## CaLaInSn (space group Pmmm)
r²SCAN results
colour CIELAB (L*): 79
colour CIELAB (a*): -1
colour CIELAB (b*): 5
colour CIELAB (C*): 5